Simulation summary

[r2SCAN+rVV10] C2H6BaN4O5 (space group No. 14): shear modulus G = 12.1 GPa, E = 32.4 GPa, transverse contraction ratio = 0.34, volumetric mass density = 2.71 g/cm³, bulk modulus (K) = 30.3 GPa, universal elastic anisotropy (AU) = 2.0
[DFT (r2SCAN)] Mg1 Pd2 Sr8 (space group No. 12): ρλ along the worst axis = 36.9 ×10⁻¹⁶ Ω m²
[r2SCAN+rVV10] C8H16CuN6O7 (space group No. 2): 2p orbital population per N atom (occupied states) = 3.7, normalized first moment of the occupied N 2p projected density of states about the VBM = -5.73 eV, 1s orbital population per H atom (occupied states) = 0.5, normalized first moment of the occupied H 1s projected density of states about the VBM = -7.49 eV
[r2SCAN+rVV10] Cs2PuI4Cl2 (space group C2/m): hole effective mass along [010] = 0.68 m_0, a-axis hole mass mh,a = 7.7 m_0, effective mass of holes along c* = 16 m_0
[DFT (r2SCAN)] F6 Ga1 Sr1 Tl1 (space group No. 149): V/N = 19 Å3/atom
[DFT (r2SCAN)] Cd1 Cs1 F6 Hg1 (space group No. 12): ⟨q_Bader⟩(Cs) = 0.95 e, ⟨q_Bader⟩(Hg) = 1.58 e, ⟨q_Bader⟩(Cd) = 1.52 e, ⟨q_Bader⟩(F) = -0.68 e
[hybrid DFT (HSE06)] Ag1 Co1 O2 (space group No. 194): calculated energy gap = 2.7 eV
[r2SCAN+rVV10] Ag2 Hg1 S2 Se2 Sn1 (space group No. 42): R at λ = 450 nm = 23 %, R at λ = 550 nm = 26 %, R at λ = 633 nm = 26 %, R at λ = 650 nm = 27 %
[DFT (r2SCAN)] F6 Hg1 K2 Na1 (space group No. 14): avg. Bader vol. (K) = 19.4 Å³, avg. Bader vol. (Na) = 7.8 Å³, avg. Bader vol. (Hg) = 15.6 Å³, avg. Bader vol. (F) = 16.4 Å³
[r2SCAN+U] Cs1 F4 Mn1 (space group No. 85): 5p orbital population per Cs atom (occupied states) = 6.0, normalized first moment of the occupied Cs 5p projected density of states about the VBM = -6.33 eV, 3d orbital population per Mn atom (occupied states) = 4.8, normalized first moment of the occupied Mn 3d projected density of states about the VBM = -3.59 eV, 2p orbital population per F atom (occupied states) = 5.7, normalized first moment of the occupied F 2p projected density of states about the VBM = -3.60 eV
[DFT (r2SCAN)] CsEu(SO4)2 (space group P-3): electron effective mass in the ab plane = 8.7 m_0
[r2SCAN+rVV10 shifted to the HSE06 gap] Br6 Cl1 K1 Tc1 (space group No. 1): index of refraction at 19° to the a-axis for a wavelength of 589 nm = 2.21, refractive index at 589 nm in a direction 49° from the b axis = 2.26, n(589 nm) nearly ⊥ ab = 3.38